First-principles data

When a Si dangling bond (backed by three Si, a centre of the Pb family) with added F near the interface of SiO₂/Si(001) (model 2) (1.1 Å from interface 1 on the Si side) is calculated with r2SCAN (remark: one site in one model; shallow levels aren't counted; a lower structure may be missing), the stable charge across the gap of Si is 0.00 e.